Calculated properties

DFT-r2SCAN predicts that Al substituting for Si at the Σ9 (221)[1-10] symmetric tilt grain boundary in fluorite CoSi2 (substituting for Si 2.0 Å from the boundary plane, one solute atom per 1.27 nm²) (remark: not checked against measurements) has a segregation energy from a substitutional site in bulk CoSi2 (negative if bound) of 0.11 eV.